{"compound": "rutile SnO2", "system": "defect pair of Ta incorporated on the Sn sublattice and Al incorporated on the Sn sublattice (Ta_{Sn}–Al_{Sn}), charge 0, atom: Ta with 6 O at 1.95 to 2.07 Å, part of the defect", "method": "r2SCAN ΔSCF", "remark": "such values missed their lab check, which had only other elements; the frozen core may make Ta's shifts 10 to 20% too large", "Ta 4f binding energy minus that of tantalum substituting for tin in charge state +1 [eV]": -0.45, "initial-state term of ΔEB(Ta 4f) (reference: Ta on the Sn site, defect charge +1) [eV]": -0.48, "final-state component of the Ta 4f CLS (vs. Ta_Sn with q = +1) [eV]": 0.03}
{"compound": "Ir", "space_group": "Fm-3m, No. 225", "system": "freestanding 1.78-nm-thick (111)-oriented thin film, [10-1] transport, 8 ML slab, 300 K", "method": "PBEsol on rescaled r2SCAN geometries", "remark": "not checked against measurements", "Sharvin conductance per unit width with EF shifted by -0.2 eV [G₀/nm]": 42.3, "Sharvin conductance per unit width with EF shifted by -0.1 eV [G₀/nm]": 40.7, "Sharvin conductance per unit width with EF shifted by +0.1 eV [G₀/nm]": 38.4, "Sharvin conductance per unit width with EF shifted by +0.2 eV [G₀/nm]": 37.6}
{"compound": "hydroxylated (-111) face of monoclinic-phase ZrO2 bearing 4.5 bridging OH groups per square nanometer", "system": "C atom (in C6H17N2OZr; bonded to 3 H and C; one of 2 alike) of the adsorbed product of the step O-Zr(NEtMe)3* + H2O → O-Zr(NEtMe)2(OH)* + HNEtMe (earlier: Zr(NEtMe)4 binds at O-H and loses NEtMe as HNEtMe), 0.75 nm⁻² coverage", "method": "PBEsol ΔSCF on r2SCAN+rVV10 geometries", "remark": "its lab check passed, but had no case like this; the product may have lower forms", "C 1s core ionization energy (relative to the vacuum level of the surface with no adsorbate, calibrated using one experimental peak) [eV]": 289.77}
{"compound": "w-Al0.83Sc0.17N:Ga with Ga at 33.3% of cation sites", "system": "zero external stress, random alloy modelled by one Al24Ga16Sc8N48 SQS, no domain walls", "method": "DFT-HSE06", "remark": "not checked against measurements", "piezoelectric tensor element e33 [C/m2]": 1.57, "piezoelectric tensor element e31 [C/m2]": -0.59, "piezoelectric tensor element e15 [C/m2]": -0.30, "piezoelectric stress constant e31,f of a clamped thin film [C/m2]": -1.20}
{"compound": "reaction AlH3Br* + TaBr4* → TaHBr4* + AlH2Br* on the Al-terminated Al3Ta(110) surface", "method": "rev-vdW-DF2", "remark": "this method missed its lab check", "reaction barrier referenced to the separately adsorbed reactants [eV]": 0.99}
{"compound": "gaseous WFCl3", "system": "name: trichlorofluorotungsten", "method": "ωB97M-V//ωB97X-D3(BJ)", "remark": "the singlet is spin-contaminated, so the true gap is probably about twice this", "relative electronic energy of the singlet (triplet = 0) [eV]": 0.31}
{"compound": "non-crystalline In-Ga oxide of metal composition In:Ga = 1:1", "system": "Ga atom (bonded to 4 O; 3.73 Å from the defect) at an O vacancy (charge +2; the missing O was bonded to 4 In; nearest metals In at 2.1 Å, In at 2.2 Å, In at 2.5 Å, In at 2.7 Å and Ga at 3.7 Å)", "method": "DFT-r2SCAN", "remark": "such values missed their lab check; a learned potential made the glass", "NQCC C_Q for Ga-71 [MHz]": -6.9, "asymmetry parameter of the nuclear quadrupole interaction": 0.13}
{"compound": "gas-phase reaction e + CoOI2 → CoI2 + O⁺ + 2e", "method": "B2GP-PLYP-D3(BJ)//ωB97X-D3(BJ)", "remark": "not checked against measurements; a ground state's spin is unsure", "thermodynamic threshold energy at 0 K [eV]": 15.78}